Calculated properties

CaSc2Se4 (calcium scandium selenide) (space group P2/m) by r2SCAN+SOC → spin-splitting energy ΔE (VB) 0.00 meV, VB spin-splitting coefficient α 0.00 eV Å, conduction-electron spin splitting 0.00 meV, SOC-induced spin-splitting parameter α (conduction band) 0.00 eV Å
Cu7AgAu4 (space group C2/m) by DFT-r2SCAN → mean atoms-in-molecules (AIM) charge on Cu 0.21 e, mean atoms-in-molecules (AIM) charge on Ag 0.09 e, mean atoms-in-molecules (AIM) charge on Au -0.40 e
RbSrCrF6 (rubidium strontium chromium fluoride) (space group Imma) by r2SCAN+U → mean Rb Bader volume 27.4 Å^3, mean Sr Bader volume 16.7 Å^3, mean Cr Bader volume 7.5 Å^3, mean F Bader volume 15.9 Å^3
SrPdAgGa2 intermetallic (space group I-4m2) by DFT-r2SCAN → minimum Ag–Ga interatomic distance 2.58 Å, minimum Pd–Ga interatomic distance 2.58 Å, minimum Sr–Pd interatomic distance 3.39 Å
Ti2NbAuN (titanium niobium gold nitride) (space group P4/mmm) by DFT-r2SCAN → titanium electric field gradient (V_zz) -6.89 ×10²¹ V/m², EFG asymmetry (Ti) 0.47, magnitude of e²qQ/h at the Ti site 41.1 MHz, highest nuclear quadrupole resonance frequency of titanium 8.61 MHz, niobium electric field gradient (V_zz) -13.6 ×10²¹ V/m², EFG asymmetry (Nb) 0.00
Y3Ru2Si3 (yttrium ruthenium silicide) (space group Cmcm) by DFT-r2SCAN → Y 4d projected DOS at the Fermi level (states/eV per Y atom) 0.42, Ru 4d projected DOS at the Fermi level (states/eV per Ru atom) 0.44, Si 3p projected DOS at the Fermi level (states/eV per Si atom) 0.18
BaAu3Si2 (space group C2/m) by DFT-r2SCAN → density of states at the Fermi level 0.24 per eV per atom
TaNb2Te6 (tantalum niobium telluride) (space group C2/m) by r2SCAN+rVV10 → V/N 26.6 Å³/atom
SrYPt2P2 (strontium yttrium platinum phosphide) (space group P-3m1) by DFT-r2SCAN → minimum Pt–P interatomic distance 2.38 Å, minimum Y–Pt interatomic distance 3.05 Å, minimum Sr–P interatomic distance 3.25 Å
RbTi5Se8 (rubidium titanium selenide) (space group C2/m) by DFT-r2SCAN → maximum local spin magnetic moment μ_spin within a sphere 0.73 Bohr magnetons
Ti2NbRh3 intermetallic (space group P4/mmm) by DFT-r2SCAN → Ti 3d projected DOS at the Fermi level (states/eV per Ti atom) 1.48, Nb 4d projected DOS at the Fermi level (states/eV per Nb atom) 1.08, Rh 4d projected DOS at the Fermi level (states/eV per Rh atom) 0.58
K2Au2USe4 (potassium gold uranium selenide) (space group C2/m) by r2SCAN+rVV10 → site-projected magnetic moment of U 2.04 Bohr magnetons
Cu3CrSe4 (copper chromium selenide) (space group P-43m) by DFT-r2SCAN → site-projected magnetic moment of Cu -0.12 Bohr magnetons, site-projected magnetic moment of Cr 1.76 Bohr magnetons, site-projected magnetic moment of Se -0.09 Bohr magnetons
Na5CoH8 (sodium cobalt hydride) (space group Cmmm) by DFT-HSE06 → calculated VBM–CBM gap 4.01 eV
Ag3GaAl intermetallic (space group Cmcm) by DFT-r2SCAN → gallium electric field gradient (V_zz) -5.17 ×10²¹ V/m², EFG asymmetry (Ga) 0.56, magnitude of e²qQ/h at the Ga site 21.4 MHz, highest nuclear quadrupole resonance frequency of gallium 11.2 MHz, aluminum electric field gradient (V_zz) -1.81 ×10²¹ V/m², EFG asymmetry (Al) 0.59
C32H36FeN4 (space group P-1) by r2SCAN+rVV10 → VB effective density of states at room temperature 9.1e+20 cm^-3, energy separation to the next valence band of the same spin 0.01 eV, ΔE to VB top of opposite spin 0.70 eV
MoPd6Sn intermetallic (space group P4/mmm) by DFT-r2SCAN → real relative permittivity (n² − k²) at 633 nm -1.5, dielectric loss factor ε″ at 633 nm wavelength 38
CaV2Ru3 intermetallic (space group P4/mmm) by DFT-r2SCAN → mean atoms-in-molecules (AIM) charge on Ca 1.19 e, mean atoms-in-molecules (AIM) charge on V 1.16 e, mean atoms-in-molecules (AIM) charge on Ru -1.17 e
GeF3 (space group P42/mcm) by DFT-r2SCAN → hole effective mass in the ab plane 1.1 mₑ, c-axis hole mass m_h,c 1.4 mₑ
La3Ir2Pd2Si4 (lanthanum iridium palladium silicide) (space group Immm) by DFT-r2SCAN → abs. cross section per particle volume (small sphere in water, 400–700 nm) 16 μm²/μm³, abs. cross section per particle volume (small sphere in water, 700–1350 nm) 6.6 μm²/μm³
La4Ni2C5 (lanthanum nickel carbide) (space group Pmm2) by DFT-r2SCAN (remark: metallic, and in good metals electrons carry most of the heat) → Pugh ratio (K/G) 2.12, longitudinal sound velocity 5.11 km/s, shear wave velocity 2.75 km/s, average sound speed v_avg 3.07 km/s, Debye temperature θ_D 356 K, theoretical minimum κ_L 0.89 W/m·K
Y3Pd7Ga4 (space group C2/m) by DFT-r2SCAN → number of 4p electrons per gallium atom in filled states 2.2, DOS-weighted average of E − E_F over occupied Ga 4p states -3.06 eV
Sr3Sn2MoO9 (space group C2/m) by r2SCAN+U shifted to the HSE06 gap → calculated absorption onset relative to the band gap 1.59 eV, photon energy hν at the 10 per micron onset of direct absorption 4.48 eV, 589 nm absorption coefficient due to k-conserving transitions 0.091 per μm, ideal solar cell efficiency for a 0.5 μm thick absorber with direct absorption only 2.0 %
Zr3InC2 (zirconium indium carbide) (space group P63/mmc) by DFT-r2SCAN → bulk modulus 147 GPa